Computed values

We ran M08-HX on Sb substituting for P in Ba4P2S [I41/amd] (1 in 8) and found that its theoretical largest E$_{g}$ near the Fermi energy is 2.760 eV and its theoretical HOMO-LUMO energy gap ΔE$_{HL}$ is 2.760 eV. We ran PBEsol on a lead dopant on a silver site ($\mathrm{Pb_{Ag}}$) in monoclinic FeAgCuO$_{4}$ [C2/c] (1 in 4) and found that its a-axis length is 8.039 angstrom, its lattice parameter b is 9.692 angstrom, its length of lattice vector c is 5.650 angstrom, its average of the 4 shortest interatomic distances from the doping site is 2.234 angstrom and its ΔV/V (per-atom volumes) is 2.713 %. When tetragonal Ti$_{3}$Ru$_{2}$Cu [P4/mmm] is calculated with vdW-DF3-opt2, the average DOS within approximately ±0.4 eV of the Fermi level is 0.690 states/eV per atom. We ran PBEsol on tetragonal V$_{2}$Fe$_{2}$PtNi$_{3}$ [I4mm] and found that its V/N is 11.7 Å3/atom. When tetragonal BaAgAlGe$_{2}$ [I$\bar{4}$m2] is calculated with AM05, the average DOS within approximately ±0.4 eV of the Fermi level is 0.363 states/eV per atom. When monoclinic Au$_{3}$Sn$_{2}$Bi$_{2}$ (110) [C2/m] (4.0 Å film) is calculated with PBEsol, the WF is 4.21 eV. When a neutral Fe-on-Ta antisite in Ta4FeP [P4/mcc] (24-atom cell) is calculated with PBEsol, the average DOS within approximately ±0.4 eV of the Fermi level is 0.847 states/eV per atom, the near-E$_{F}$ spin polarization is -2.46 %, the cell spin magnetic moment is 0.810 Bohr magnetons and the largest single-site spin moment (m$_{max}$) is 1.332 Bohr magnetons. When monoclinic Na$_{2}$TlAs [P2$_{1}$/m] is calculated with LDA (remark: doubtful: the gap is so narrow that the bands may be crossed or inverted), the theoretical band gap is 0.05 eV. We ran HSE06 on a gold dopant on a copper site ($\mathrm{Au_{Cu}}$) in tetragonal Ba$_{2}$CuO$_{4}$ [I4/mmm] (1 in 5) (remark: doubtful: the cells may differ in a second way, such as a distortion that only some of them made, so their differences needn't come from the stated change) and found that its average DOS within approximately ±0.4 eV of the Fermi level is 0.094 states/eV per atom. When Pb8Sn2Se3S3Te4 [Amm2] is calculated with r²SCAN, the mean S–neighbor distance (6 nearest neighbors) is 3.090 angstrom. We ran LDA on a free-standing 2D crystal of monoclinic ordered Ga$_{2}$S$_{1.5}$Te$_{1.5}$ [Cm] (1 layer) and found that its average DOS within approximately ±0.2 eV of the Fermi level is 0.143 states/eV per atom. When orthorhombic SrGaBi [Pnma] is calculated with r²SCAN+SOC, the average DOS within approximately ±0.4 eV of the Fermi level is 0.191 states/eV per atom. When an oxygen dopant on a fluorine site ($\mathrm{O_{F}}$) (site 6 of 6) in a sheet of CuV$_{2}$F$_{12}$ (8.33% O) is calculated with PBEsol (remark: doubtful), the valence band maximum below the vacuum level is 8.53 eV. We ran HSE06 on hexagonal cadmium oxide [P6$_{3}$/m] and found that its a-axis length is 8.610 angstrom, its length of lattice vector c is 3.725 angstrom, its ρ is 5.350 g cm⁻³, its avg. NN distance r$_{NN}$ is 2.136 angstrom and its smallest interatomic separation is 2.136 angstrom. In experiments on CdO (cubic, Fm-3m), the density is 8150 kg/m³, or 8.15 g/cm³ (298 K). We ran HISS on hexagonal Sc$_{3}$Pt$_{2}$Sn$_{3}$ (10$\bar{1}$0) [P$\bar{6}$2m] (19.3 Å film) and found that its theoretical band gap is 0.00 eV. We ran PBEsol on tetragonal TiZn [P4/mmm] and found that its V/N is 14.8 Å3/atom. When a copper dopant on a nickel site ($\mathrm{Cu_{Ni}}$) in tetragonal nickel germanide [P4/nmm] (1 in 16) is calculated with PBEsol, the average DOS within approximately ±0.4 eV of the Fermi level is 0.377 states/eV per atom. When a boron dopant on a carbon site ($\mathrm{B_{C}}$) in tetragonal SnSi$_{4}$CGe$_{4}$ [I$\bar{4}$m2] (1 in 5) is calculated with r²SCAN, the substitution energy E$_{sub}$ is -1.28 eV. When β-TaNO (100) [P2$_{1}$/c] (9.8 Å film) is calculated with PBEsol, the CBM depth below vacuum is 5.24 eV. We ran SG4 on a sheet of HfZr2S3Se3 and found that its CBM depth below vacuum is 5.06 eV. When Sb substituting for Sn in Si5Ge4Sn [C2] (25% Sb) is calculated with r²SCAN (remark: doubtful: the k-mesh, or the interpolation on it, may be too coarse), the a-axis length is 12.55 angstrom, the lattice parameter b is 5.632 angstrom and the length of lattice vector c is 8.922 angstrom. When a sheet of Hf2TiTe6 [C2/m] (2 layers) is calculated with r²SCAN, the WF is 4.90 eV. When Zn substituting for Al in BaAl2O4 [P6322] (1 in 12) is calculated with r²SCAN+rVV10, the cell spin magnetic moment is 1 Bohr magnetons and the largest single-site spin moment (m$_{max}$) is 0.157 Bohr magnetons. When Zn substituting for Hg in MgCdHg2Te4 [I-42m] (1 in 8) is calculated with PBEsol, the substitution energy E$_{sub}$ is -0.46 eV.